Computed values

- MnS2O6F2 (space group No. 147), point defect V_F⁰, relative to the pure elements, supercell of 33 atoms: optPBE-vdW (remark: doubtful: it includes the strain energy of another functional's geometry) defect formation energy 2.89 eV
- Ba2Au4In3Sb (space group P-4m2), neutral Ba vacancy, 30-atom cell, from the pure elements: vdW-DF-cx (remark: doubtful: it includes the strain energy of another functional's geometry) defect formation energy 4.06 eV
- MgZn4Se4Te (space group No. 8), point defect Li_i⁰, relative to the pure elements, supercell of 30 atoms: vdW-DF-cx (remark: doubtful: it includes the strain energy of another functional's geometry) defect formation energy 0.66 eV
- VPd14Ga (space group No. 123), point defect Ga_Pd⁰ (site 5 of 5), relative to the pure elements, supercell of 32 atoms: DFT (PBEsol) defect formation energy -1.70 eV
- Hf4N5 (space group No. 87), point defect V_N⁰ (4-fold site), 36-atom simulation cell, N-rich chemical potentials: r2SCAN+SOC (remark: doubtful: it includes the strain energy of another functional's geometry) defect formation energy 3.81 eV
- Ca4RhPd3 (space group No. 123), point defect Rh_Pd⁰ (site 1 of 3), relative to the pure elements, supercell of 32 atoms: r2SCAN meta-GGA defect formation energy 0.83 eV
- Li2MgIrO4 (space group No. 10), point defect V_Li⁰ (site 2 of 2), relative to the pure elements, supercell of 32 atoms: MACE-MPA-0 (machine-learned potential) defect formation energy 3.30 eV
- Rh2Al3 (space group No. 164), point defect V_Al⁰ (6-fold site), 30-atom simulation cell, Al-rich chemical potentials: r2SCAN+SOC (remark: doubtful: it includes the strain energy of another functional's geometry) defect formation energy 3.03 eV
- Mg3Cd5S6Se2 (space group No. 8), point defect Mg_i⁰, relative to the pure elements, supercell of 32 atoms: PET-OMAD-S (machine-learned potential) defect formation energy 1.52 eV
- In2Ga4N5As (space group No. 143), point defect V_Ga⁰ (4-fold site), relative to the pure elements, supercell of 36 atoms: HSE06 hybrid DFT (remark: doubtful: it includes the strain energy of another functional's geometry) defect formation energy 7.71 eV
- In2Al2N3P (space group No. 6), point defect In_P⁰ (next to 2 Al and 2 In), relative to the pure elements, supercell of 32 atoms: r2SCAN+D3(BJ)-ATM defect formation energy 2.68 eV
- Sr5Ge2Sb (space group Fmmm), neutral Sr vacancy (9-fold site), 32-atom cell, from the pure elements: rev-vdW-DF2 (remark: doubtful: it includes the strain energy of another functional's geometry) defect formation energy 1.92 eV
- K2Mn3S4 (space group No. 13), point defect H_i⁰, relative to the pure elements, supercell of 36 atoms: HSE06 hybrid DFT (remark: not the ground state; doubtful: it includes the strain energy of another functional's geometry) defect formation energy 1.02 eV
- Mg6GaO8 (space group Fm-3m), neutral Mg vacancy, 30-atom cell, from the pure elements: HSE06 hybrid DFT (remark: doubtful: it includes the strain energy of another functional's geometry) defect formation energy 10.72 eV
- Sc2Cr2CSi2 (space group No. 12), point defect Si_C⁰, relative to the pure elements, supercell of 28 atoms: DFT-LDA (remark: doubtful: it includes the strain energy of another functional's geometry) defect formation energy 1.67 eV
- L12 Ni3Al, point defect V_Ni⁰, 32-atom simulation cell, Ni-rich chemical potentials: PET-OMat-S (machine-learned potential) defect formation energy 1.66 eV
- Sr2Pd4Zn5 (space group No. 69), point defect V_Zn⁰ (site 2 of 3), relative to the pure elements, supercell of 33 atoms: PET-OMAD-S (machine-learned potential) defect formation energy 1.34 eV
- In3As2Sb (space group Pmm2), neutral Sb-on-In antisite (site 3 of 4), 24-atom cell, from the pure elements: rev-vdW-DF2 (remark: doubtful: it includes the strain energy of another functional's geometry) defect formation energy 1.45 eV
- ordered MoS0.5Te1.5 (space group No. 156), point defect V_Te⁰ (site 3 of 3), relative to the pure elements, supercell of 24 atoms: DFT (PBEsol) (remark: doubtful: it includes the strain energy of another functional's geometry) defect formation energy 2.37 eV
- SnGe5Te6 (space group No. 6), point defect V_Ge⁰ (site 1 of 3), relative to the pure elements, supercell of 24 atoms: r2SCAN meta-GGA (remark: doubtful) defect formation energy 0.44 eV
- Ga2AlN2P (space group No. 44), point defect Al_P⁰, relative to the pure elements, supercell of 30 atoms: PET-OMat-S (machine-learned potential) defect formation energy 2.86 eV
- Y2Ni4CuAs3 (space group No. 115), point defect V_Ni⁰ (site 1 of 3), relative to the pure elements, supercell of 30 atoms: PET-OMat-S (machine-learned potential) defect formation energy 0.68 eV
- BiSb2Te4 (space group R-3m), neutral Te vacancy (6-fold site), 28-atom cell, from the pure elements: HSE06+D3(BJ) (remark: doubtful: it includes the strain energy of another functional's geometry) defect formation energy 0.13 eV
- Hf4Nb2C3N3 (space group No. 10), point defect C_i⁰, relative to the pure elements, supercell of 24 atoms: DFT-LDA (remark: doubtful: it includes the strain energy of another functional's geometry) defect formation energy 4.77 eV
- CaMn6As4 (space group No. 187), point defect V_Mn⁰ (11-fold site), relative to the pure elements, supercell of 33 atoms: DFT (PBEsol) (remark: not the ground state) defect formation energy 0.96 eV
- Zn4SSeTe2 (space group No. 82), point defect Te_S⁰, relative to the pure elements, supercell of 32 atoms: DFT (PBEsol) defect formation energy 0.95 eV
- Au6Cu2Ga (space group No. 12), point defect V_Cu⁰, relative to the pure elements, supercell of 36 atoms: HSE06 hybrid DFT (remark: doubtful: it includes the strain energy of another functional's geometry) defect formation energy 0.49 eV
- PdAg3 (space group Pmmn), neutral Pd-on-Ag antisite (site 2 of 2), 32-atom cell, Pd-rich: r2SCAN+rVV10 (remark: doubtful: it includes the strain energy of another functional's geometry) defect formation energy -0.09 eV
- TaSn3S2Se6 (space group P3m1), neutral S-on-Se antisite (site 5 of 6), 36-atom cell, from the pure elements: optB86b-vdW (remark: doubtful: it includes the strain energy of another functional's geometry) defect formation energy -0.36 eV
- Zr3IrRhNiAl3 (space group No. 143), point defect V_Al⁰, relative to the pure elements, supercell of 27 atoms: r2SCAN+SOC (remark: doubtful: it includes the strain energy of another functional's geometry) defect formation energy 2.91 eV
- CuRh2O4 (space group Fd-3m), neutral Cu vacancy, 28-atom cell, from the pure elements: WC (remark: doubtful: it includes the strain energy of another functional's geometry) defect formation energy 1.06 eV
- LaAuSTe (space group No. 57), point defect V_Au⁰, relative to the pure elements, supercell of 32 atoms: PET-OMat-S (machine-learned potential) defect formation energy 0.19 eV